Calculated properties

Compound & System & Functional & Remark & Result \\
\hline
90° H-T (head-to-tail) DW with wall plane (101) in Hf$_{0.5}$Zr$_{0.5}$O$_2$ (Pca2_1, No. 29) & a twin that exchanges a and c, by the operation (c,b,a), cations ordered in planes that alternate along b & HSE06 on r²SCAN+rVV10 geometries & not checked against measurements & domain-wall energy 382 mJ/m²; E$_b$ for whole-wall migration by one step, oxygen staying within its cation tetrahedron 131.5 mJ/m² \\
amorphous TiO2 with 4.1 OH per nm² & reaction C4H9S* + H* → BuSH at a full inhibitor layer of butanethiol (bound by BuSH + OH* → C4H9S* + H2O; 2.7 per nm²), 1.46 nm² cell & transition-state theory on rev-vdW-DF2//r²SCAN+rVV10 & r2SCAN+rVV10 missed its lab check on layers' densities and losses; a higher saddle may lie on the way; one patch of a glass that a learned potential made; the reference surface relaxed to a lower form & forward Arrhenius activation energy at 250 °C 0.67 eV; log10 k$_{fwd}$ (k$_{fwd}$ in s⁻¹) at 250 °C 6.3; log10 of the back-reaction rate constant in s⁻¹ at 250 °C 2.4 \\